Simulation summary

regular Si-Si bond with added Cl near the interface of nitrided SiO<sub>2</sub> on Si(001), d<sub>int</sub> = 1.2 Å (in Si, from interface #1) / r2SCAN meta-GGA (remark: one site in one model; not checked against measurements) / chlorine binding energy referenced to the free atom for a Fermi level at the silicon valence band edge (positive when bound): 2.03 eV / E<sub>b</sub> vs. free Cl atom (E<sub>F</sub> at Si midgap, positive if bound): 1.96 eV / E<sub>bind</sub> (isolated Cl atom reference, E<sub>F</sub> = E<sub>CBM</sub>(Si), > 0 if bound): 2.33 eV
polar orthorhombic (Pca21) ZrO<sub>2</sub> with La on 6.25% of the cation sites and compensating vacancies on 1.56% of the O sites, (111) layer under equibiaxial strain of +1%, one Zr<sub>30</sub>La<sub>2</sub>O<sub>63</sub> special quasi-random cell, domain-wall-free polarization reversal through the tetragonal phase / DFT-LDA (remark: not checked against measurements; the tetragonal structure is distorted) / polarisation switching barrier: 37.0 meV per formula unit / E<sub>reversed</sub> − E<sub>initial</sub> (dopants fixed in place): 33.2 meV per formula unit / spontaneous polarisation along c, taken as half the switched charge: 45.2 μC/cm2
AlI adsorbed on the Al/Cu-terminated (001) surface of η2-CuAl, indexed with b < c < a / detailed balance with unit sticking on RPBE//rev-vdW-DF2 (remark: the same calculation in rev-vdW-DF2 missed its lab check on binding energies) / log₁₀ of the desorption rate coefficient in s⁻¹ at 200 °C: 0.0 / log₁₀ of the desorption rate coefficient in s⁻¹ at 300 °C: 2.8 / log₁₀ of the desorption rate coefficient in s⁻¹ at 400 °C: 4.7
(001)-oriented monoclinic HfO<sub>2</sub> after surface hydroxylation (7.6 × 10¹⁴ OH/cm² in bridging sites), O atom (in CHO2; bonded to C, and to Hf of the surface) of reacted HCOOH (split into CHO2 (on Hf) and H (on O)), at a coverage of 0.95/nm² / HSE06 ΔSCF on r2SCAN+rVV10 geometries (remark: its lab check passed, but had no case like this; other products may be lower) / E<sub>B</sub>(O 1s) (adsorbate-free surface E<sub>vac</sub> = 0, calibrated to one experimental line): 537.04 eV / E<sub>B</sub>(O 1s) − E<sub>B</sub>(substrate O 1s): 1.73 eV
diamond cubic Si in Fd-3m, (Se<sub>Si</sub>–S<sub>Si</sub>) defect complex, net spin moment: 0 μB for charge +2, 1 μB for charge +1 / r2SCAN meta-GGA / configuration coordinate displacement ΔQ for the +2/+1 transition: 0.55 amu^½ Å / maximum atomic displacement between charge states +2 and +1: 0.02 Å
zircon-type HfO<sub>4</sub>Si, Sn<sub>Hf</sub>, charge +1, spin 1/2, about C1 symmetry, nucleus: O with 1 Si at 1.61 Å, 1 Sn at 2.22 Å and 1 Hf at 2.26 Å, 2.52 Å from the atom with the most spin / HSE06 hybrid DFT / a<sub>iso</sub>(¹⁷O): -3.12 MHz / A<sub>dip</sub>(¹⁷O) (A∥ = A<sub>iso</sub> + 2A_dip): -8.39 MHz / C<sub>Q</sub>(¹⁷O): 4.71 MHz / electric field gradient asymmetry parameter: 0.06 / spin density integrated over the atom's Voronoi cell: 0.047 electrons / s-orbital spin population in the atom's PAW sphere: 0.001 electrons
amorphous 3:1:1 indium-gallium-zinc oxide, O atom (neighbours Ga at 1.85 Å (which has 4 O), Ga at 1.87 Å (4 O), In at 2.12 Å (5 O); 2.42 Å from the defect) at an O vacancy (charge +2; the missing O was bonded to 2 In and 1 Ga; nearest metals Ga at 2.1 Å, In at 2.2 Å, In at 2.3 Å, In at 3.2 Å and Zn at 3.3 Å) / r2SCAN with half a core hole (remark: such values missed their lab check; a learned potential made the glass; includes a lasting rearrangement of the glass) / shift in the O K-edge absorption threshold with respect to the same atom without the defect: 0.24 eV / O K-edge XANES centroid shift (same atom, with defect minus without): -0.04 eV
zinc-blende AsGa, (H<sub>i</sub>–Se<sub>As</sub>) defect complex, total magnetization (μB): 0 for q = +2, 1 for q = +1, metastable minimum for q = +1 / DD-r2SCAN (remark: one charge is never the lowest (negative U); the pair isn't bound at some charges) / configuration coordinate displacement ΔQ for the +2/+1 transition: 3.01 amu^½ Å / maximum atomic displacement between charge states +2 and +1: 0.21 Å
Q³ α-cristobalite SiO<sub>2</sub>(101) surface (4.9 SiOH nm⁻²), band of the Si-O stretch of OH bonded to Si (mixed with the bend of OH bonded to Si; motion of the slab's own bonds; the lower in wavenumber of 2 such; one mode per cell) at the reacting site before the step Zr-O-H* + Hf(NMe2)4 → Zr-O-Hf(NMe2)3* + HNMe2 (earlier: ZrCl4 binds at O-H and loses Cl as HCl, then H2O replaces the grafted group's Cl with OH, releasing HCl (three times)), in-plane cell area of 1.6 nm² / DFT (PBEsol) / mean bond distance of the stretching bonds: 1.621 Å
amorphous In-Zn-O with In:Zn = 5:1, mean spectrum of 8 random O atoms, defect-free quenched configuration #6, spectral broadening 1 eV, measured ZnO peak used as the energy calibration standard / r2SCAN with half a core hole (remark: such values missed their lab check; a learned potential made the glass) / O K-edge absorption onset at a cross section of 0.25 Mb: 531.37 eV / centre of gravity of the oxygen K-edge X-ray absorption spectrum over 528–548 eV: 538.34 eV / location of the 1st of 2 maxima in the O K-edge absorption cross-section: 533.4 eV / energy of the 2nd of 2 maxima in the oxygen K-edge X-ray absorption spectrum: 539.2 eV
aqueous Ge(OH)-Si at a corner of a ten-atom cage cut from silicon and capped with H, as on a (111) face, with Si elsewhere, before any attack on the bond shown by the dash / B3LYP-D4/C-PCM / r(Ge–Si_leaving): 2.397 Å
Ru(0001), with a quarter layer of O in hcp hollows (2×2), N atom (in C8H20N2Si; bonded to H, C and Si, and to Ru of the surface) of reacted SiH2(NHtBu)2 (split into C8H20N2Si (on O and Ru) and 2 × H (on Ru)), coverage 0.57 per nm² / r2SCAN ΔSCF on r2SCAN+rVV10 geometries (remark: its lab check passed, but had no case like this; other products may be lower) / BE(N 1s) relative to the Fermi edge with single-line experimental calibration: 398.28 eV
C in Fd-3m, (H<sub>i</sub>–S<sub>C</sub>) defect complex, charge -1, Cs symmetry, local vibrational mode: the highest of 3, mainly a stretch of S-H / r2SCAN meta-GGA / change in harmonic wavenumber upon deuteration at the defect's H site: -886.7 1/cm / harmonic H/D frequency ratio with the defect's H replaced by D: 1.398 / Δω<sub>harm</sub> (³²S → ³⁴S, one S at 1.28 Å from the defect H atom): -1.9 1/cm
β-Si<sub>3</sub>N<sub>4</sub>(0001) (OH: 6.0 nm⁻², NH: 6.0 nm⁻²), etch step (*N)2(*NH)Si(OH) + H2O(g) + H2O(g) → (*N)(*NH)Si(OH)2 + *NH + H2O(g) (H2O breaking the Si-N back bond (to *N), with a second H2O as the proton's relay), simulation cell of 1.50 nm² / r2SCAN+rVV10 (remark: this method missed its lab check on barriers; the surface is metastable, as it has a lower form) / activation energy E<sub>a</sub> with respect to the adsorbed reactant state: 2.09 eV / E(TS) − E(separated reactants): 0.83 eV / activation energy E<sub>a</sub> of the reverse reaction from an intermediate: 0.97 eV
amorphous-phase HfAl<sub>2</sub>O<sub>5</sub>, reaction Hf-O + HBr → Hf-Br + H-O of one molecule with one Hf-O bond, for one 2.11 Å bond chosen as representative, with 7 O around the Hf under attack and 2 Al plus 1 Hf around the leaving O, at 100° and 101° to the bond / r2SCAN+rVV10 (remark: a learned potential made the glass) / theoretical zone-center band gap of the bare supercell before adding the molecule: 4.63 eV
a parallel bilayer of GaSe midway between AbbA BccB and AbbA CaaC stacking, under a vertical pressure of 2 GPa, sites lettered from the bottom, anions in capitals / DFT-LDA (remark: not checked against measurements) / enthalpy (energy) relative to the AbbA BccB stacking: 33.87 meV per unit cell / vertical separation between the closest atomic planes of neighboring layers: 2.950 Å